Calculated properties

According to PBEsol, Zr₃Co₃Zn₂Hg in Amm2, #38 has a mean distance from Hg to its 12 nearest neighbours of 2.916 Å.